Computed values

rhombohedral Cs4Se9Sn3Sr in R3, No. 146 was studied in r2SCAN+rVV10, where its magnetic moment per atom equals 0.00 μB per atom.

Within r2SCAN, Sr2Ni5Zn12 in R-3m is found to have a magnetic moment per atom of 0.00 μB per atom.

Within r2SCAN, Co3Al2Si in P4/mmm is found to have a magnetic moment per atom of 0.24 μB per atom.

zincblende MgSe in F-43m, No. 216 was studied in r2SCAN, where its magnetic moment per atom equals 0.00 μB per atom.

orthorhombic Cs2O8P2Ti in Pnma, No. 62 was studied in r2SCAN, where its magnetic moment per atom equals 0.00 μB per atom.

monoclinic SSc3Te in P2_1/m, No. 11 was studied in r2SCAN, where its magnetic moment per atom equals 0.00 μB per atom.

Within r2SCAN, Ta5Mo11 in P4/mmm is found to have a magnetic moment per atom of 0.00 μB per atom.

Within r2SCAN, monoclinic Ga2Mn3O8 in C2/m, No. 12 is found to have a magnetic moment per atom of 0.00 μB per atom.

trigonal H2NTi8 in P-3m1, No. 164 was studied in r2SCAN (remark: the magnetic order is undecided), where its magnetic moment per atom equals 0.05 μB per atom.

Within r2SCAN, Sr2RuNbO6 in P4/mbm (remark: the magnetic order is undecided) is found to have a magnetic moment per atom of 0.12 μB per atom.

BaTa2O6 in Imma was studied in r2SCAN, where its magnetic moment per atom equals 0.00 μB per atom.

K2TeS3 in P-3 was studied in r2SCAN+rVV10, where its magnetic moment per atom equals 0.00 μB per atom.

InAlSb2 in I-42d was studied in r2SCAN, where its magnetic moment per atom equals 0.00 μB per atom.

cubic CuS2 in Pa-3, No. 205 was studied in r2SCAN, where its magnetic moment per atom equals 0.00 μB per atom.

Within PBEsol, cubic Cu15Ge4 in I-43d, No. 220 is found to have a magnetic moment per atom of 0.00 μB per atom.

cubic Al31Os in Pm-3m, No. 221 was studied in r2SCAN, where its magnetic moment per atom equals 0.00 μB per atom.

Sr7GeTa32O88 in P312 was studied in r2SCAN, where its magnetic moment per atom equals 0.00 μB per atom.

monoclinic FePO4·H2O in C2/c, No. 15 was studied in r2SCAN+U, where its magnetic moment per atom equals 0.00 μB per atom.

trigonal Bi4PbTe7 in P-3m1, No. 164 was studied in optB86b-vdW, where its magnetic moment per atom equals 0.00 μB per atom.

Within r2SCAN+rVV10, monoclinic Ga3IrY2 in Cm, No. 8 is found to have a magnetic moment per atom of 0.00 μB per atom.

Within r2SCAN, monoclinic O20SnTi9 in C2/m, No. 12 is found to have a magnetic moment per atom of 0.00 μB per atom.

Within r2SCAN, orthorhombic BaLu2Se4 in Pnma, No. 62 is found to have a magnetic moment per atom of 0.00 μB per atom.

Within HSEsol, tetragonal As8BiIn7S32 in I-4, No. 82 is found to have a magnetic moment per atom of 0.00 μB per atom.

Within r2SCANh, orthorhombic Mo8O48Sc15Y in Fmm2, No. 42 is found to have a magnetic moment per atom of 0.00 μB per atom.